DFT results

- a-InGaZnO4 (low density, 4.75 g/cc), O vacancy (charge +1; the missing O was bonded to 2 In and 1 Zn; nearest metals In at 2.0 Å, In at 2.5 Å, Zn at 2.7 Å, Ga at 3.3 Å and In at 3.6 Å): DFT-HSE06 (remark: not checked against measurements; a learned potential made the glass) energy of charge state q minus the mean energy of states q−1 and q+1 (q is never stable when positive) 0.21 eV
- c-silicon, interstitial iridium atom (Ir(i)), net spin 1 μB at charge 0 and 0 μB at charge -1: DD-r²SCAN (remark: such barriers missed their lab check, and real ones can be far lower) classical electron capture barrier at charge 0 from the configuration coordinate diagram 0.44 eV, activation barrier for capture of an electron at charge 0, Marcus model 0.17 eV, Marcus barrier for valence-band hole capture by the -1 charge state 0.24 eV
- SiH2I2/β-Ga2O3(010) adsorption system, bare surface, coverage 0.73 per nm², intact: r²SCAN+rVV10 (remark: not checked against measurements; partly dissociated, with a bond stretched by over 18%; the surface is metastable, as it has a lower form; at best metastable, as a reacted form is lower in r2SCAN+rVV10) ΔE_ads (negative means binding) -1.98 eV
- second intermediate in the aqueous cleavage of the Si-O bond of Si(OSiH3)(OH)2-OSiH3 (a cluster model of SiO2) by HF2⁻ with NH4⁺, 3 further explicit waters, etchant at 1 mol/L, its parts already together, associative path; at this point: adduct: ωB97M-V/SMD//B3LYP-D4 Si–O(leaving group) Wiberg bond index 0.33, IAO charge on the central Si atom 1.92 e, leaving O atom charge (IAO) -0.85 e, Wiberg bond order (WBO) of the new silicon–fluorine bond 0.52
- monoclinic hafnia, substitutional carbon impurity at the oxygen site complexed with a substitutional niobium impurity at the hafnium site (C(O)–Nb(Hf)), charge +2, at a 3-fold site of O, C1 symmetry, local vibrational mode: the only one, mainly a stretch of O-C: RPBE at r²SCAN's lattice (remark: its lab check passed, but had no case like this) ω_harm 960 cm-1
- gas-phase reaction Mn(MeCp)(CO)3 → Mn(CO)3 + MeCp: a collision-limit estimate on ωB97M-V//PBE0-D3(BJ) (remark: not checked against measurements; unsure, as CCSD(T) disagrees; a ground state's spin is unsure) common logarithm of an upper bound on the high-pressure-limit rate constant in s⁻¹ at 200 °C -27.3, common logarithm of an upper bound on the high-pressure-limit rate constant in s⁻¹ at 300 °C -18.6, common logarithm of an upper bound on the high-pressure-limit rate constant in s⁻¹ at 400 °C -12.5
- a vacancy of S in free-standing monolayer MoS2 (2H) under 4% biaxial tension: r²SCAN+rVV10 (remark: such values missed their lab check) acceptor ionization energy (1−/0) 0.88 eV, acceptor level (1−/0) below E_c 0.00 eV, Fermi-level position of the 0/-1 charge-state transition, with the vacuum level as zero -5.03 eV
- corundum (aluminum oxide), substitutional germanium impurity at the aluminum site (Ge(Al)), charge -1, atom: Ge with 6 O at 2.07 to 2.30 Å, part of the defect: HSE06 ΔSCF on r²SCAN geometries (remark: such values missed their lab check) Ge 2p binding energy minus that of germanium substituting for aluminum in charge state +1 -3.00 eV
- interstitial S solute at the asymmetric 52.2° Σ75 (3 -4 0)/(2 -11 10) boundary in fcc Cu, site ranked 2 of 62 from the most stable by a learned potential, 1.04 solute atoms per nm²: DFT-r2SCAN (remark: not checked against measurements) E_seg relative to the most stable site in bulk Cu (negative if bound) -1.11 eV
- SiO2/Si(001) interface at a compressive biaxial strain of 1.5%, Si atom (bonded to 4 O at 1.59 to 1.61 Å; 6.1 Å into the amorphous SiO2 from the interface) in a stack: r²SCAN ΔSCF on HSE06 geometries (remark: atoms' shifts narrowly missed their lab check; one small model of the interface; the frozen core made Si's shifts 12% too large in test molecules; includes this model's interface dipole) Si 2p BE shift (reference: mean Si⁰ peak position inside the Si layer) 4.17 eV
- clean Pt(111), reaction MoCl5 → MoCl4* + Cl* at a full inhibitor layer of (dimethylamino)trimethylsilane (bound by SiMe3(NMe2) → SiC5H14N* + ½ H2; 1.8 per nm²), less one molecule per cell,, 1.67 nm² cell: rev-vdW-DF2//r²SCAN+rVV10 (remark: not checked against measurements; an unconfirmed saddle) transition-state energy referenced to the reactants at infinite separation -2.82 eV, transition-state energy difference between the inhibited and uninhibited surfaces (inhibited − uninhibited, each at its best site) -0.46 eV
- amorphous multicomponent oxide with In, Ga and Zn cations in a mole ratio of 2:1:1, O atom (bonded to 2 In and 1 Zn; to 3 In and 1 Zn without the defect; 2.22 Å from the defect) at an O vacancy (charge +2; the missing O was bonded to 4 In; nearest metals In at 2.1 Å, In at 2.5 Å, In at 2.6 Å, In at 2.7 Å and Zn at 3.6 Å): LAK on r²SCAN geometries (remark: such values missed their lab check; a learned potential made the glass; the sign means little, as η is near 1) nuclear quadrupole coupling constant C_Q of ¹⁷O 2.53 MHz